Within the study of adsorption in HSE06+D4 (starting from r2SCAN's structures), the (100) Y3ZrN4 surface (Pm-3m, #221) is found to have an O adsorption energy (HSE06+D4) of -0.82 eV.
the (20-1) AgAuTe surface (C2/m, #12) was studied in the study of adsorption in HSE06+D4 (starting from r2SCAN's structures), where its O adsorption energy (HSE06+D4) equals 2.33 eV, its S adsorption energy (HSE06+D4) equals 0.54 eV and its E_ads(O) − E_ads(S) (HSE06+D4) equals 1.794 eV.